| Compound | Symmetry | System | Theory | Remark | Result |
|---|---|---|---|---|---|
| cubic perovskite SrNiO3 | - | - | PBEsol | doubtful | density of states within about 0.4 eV of the Fermi level 1.097 states/eV per atom; largest spin moment on one atom 0.343 μB |
| cubic V15Rh | Pm-3m, #221 | v_V^0 center (site 1 of 4), 32 atoms/cell | optB88-vdW | - | density of states within about 0.4 eV of the Fermi level 1.337 states/eV per atom |